| Crystal | Space group | Theory | Formation enthalpy [eV/atom] |
|---|---|---|---|
| MnPt2Sc | P4/mmm | r²SCAN | -1.05 |
| AsCo3Ge2 | P-62m | r²SCAN | -0.05 |